{"formula": "Mn4AlSnC2", "sg": "#187", "case": "(11-20) surface, film 5.9 angstroms in thickness", "xc": "r2SCAN", "remark": "not the ground state", "density of states within about 0.2 eV of the Fermi level [states/eV per atom]": 0.452, "spin polarisation near the Fermi level [%]": -19.98, "largest spin moment on one atom [μB]": 3.144}
{"formula": "TiNb5Mo6", "sg": "Immm", "case": "(001) surface, 13.5 Å film", "xc": "PBEsol", "density of states within about 0.2 eV of the Fermi level [states/eV per atom]": 0.942}
{"formula": "MgZnIn", "case": "(11-20) film, about 9 Å thick, with Al for the outermost In", "xc": "WC", "density of states within about 0.2 eV of the Fermi level [states/eV per atom]": 0.494}
{"formula": "La6AlSb2", "sg": "#189", "case": "(10-10) surface, film 7.3 angstroms in thickness", "xc": "optB88-vdW", "density of states within about 0.2 eV of the Fermi level [states/eV per atom]": 1.719}